Calculated properties

Crystal  Symmetry  Case  Theory  Result
Ni2PtFe  I4/mmm  -  DFT-PBEsol  near-Fermi-level density of states (DOS, window half-width ≈ 0.4 eV) 1.008 states/eV per atom; spin polarization ratio near the Fermi energy -46.44 %; largest on-site spin moment 2.958 Bohr magnetons
PdHfSi  Pnma  neutral Si_Pd, 24-atom cell  DFT-r2SCAN  mean outward relaxation of the nearest neighbours around the defect -0.007 Å; max. displacement of host atoms 0.182 Å
InCuAuHf  -  (110)-oriented film, about 9 Å thick, with Ni for the outermost Cu  vdW-DF3-opt1  work function Φ 4.50 eV
paraelectric antimony sulphoiodide  -  neutral Cu_i, 24-atom cell, from the pure elements  r2SCAN+D3(BJ)  formation enthalpy 1.34 eV